First-principles data

crystal, system, functional, remark, result
unsupported 8-cation-layer slab model of the brookite TiO₂ (100) surface, "indexed on a 9.2 × 5.4 × 5.1 Å cell, bare", r2SCAN+rVV10, not checked against measurements; the k-mesh can miss a band edge, "electron affinity (from the bulk band edge, mean of both faces) 5.27 eV"
a free-standing (001) film of 7 cation layers cut from tetragonal (P42/nmc) HfO2, "indexed on a 3.6 × 3.6 × 5.2 Å cell, bare", r2SCAN+rVV10, not checked against measurements; the k-mesh can miss a band edge, "electron affinity (from the bulk band edge, mean of both faces) 3.17 eV"
unsupported 6-cation-layer (001) slab cleaved from ferroelectric o-ZrO₂ (Pca21), "polar axis c, 1×2 cell, with 1 × (F⁻ added on the positive face and O replaced by F on the negative face) per 53 Å² cell", HSE06 on r2SCAN+rVV10 geometries, not checked against measurements; the k-mesh can miss a band edge, "electron affinity (from the bulk band edge, polarization's positive face) 3.54 eV; electron affinity (from the bulk band edge, polarization's negative face) 3.01 eV"
a free-standing (110) film of 16 cation layers cut from monoclinic (P21/c) Hf0.5Zr0.5O2, "Hf and Zr in alternate planes, bare", one-shot HSE06 on r2SCAN+rVV10 orbitals and geometries, not checked against measurements; the k-mesh can miss a band edge, "electron affinity (from the bulk band edge, face with the higher vacuum level) 1.47 eV; electron affinity (from the bulk band edge, face with the lower vacuum level) 1.30 eV"
"free-standing α-Al₂O₃(01-12) thin film (corundum, R-3c, 8 cation layers)", "indexed on a 4.8 × 4.8 × 13.0 Å cell, with 1 H2O taken up on each face per 24 Å² cell", r2SCAN+rVV10, not checked against measurements; sensitive to the arrangement of H; the k-mesh can miss a band edge, "electron affinity (from the bulk band edge, mean of both faces) -0.14 eV"
"unsupported MgO(110) film (NaCl structure, Fm-3m, 9 cation layers)", bare, one-shot HSE06 on r2SCAN+rVV10 orbitals and geometries, not checked against measurements; the k-mesh can miss a band edge, "electron affinity (from the bulk band edge, mean of both faces) -0.02 eV"
unsupported (110) thin film of fluorite-structured CeO₂ (Fm-3m) with 3 cation layers, bare, HSE06 on r2SCAN+rVV10 geometries, not checked against measurements; the k-mesh can miss a band edge, "electron affinity (from the bulk band edge, mean of both faces) 2.42 eV"
a free-standing (11-20) film of 3 cation layers cut from wurtzite (P63mc) AlN, bare, HSE06 on r2SCAN+rVV10 geometries, not checked against measurements; the k-mesh can miss a band edge, "electron affinity (from the bulk band edge, mean of both faces) 0.78 eV"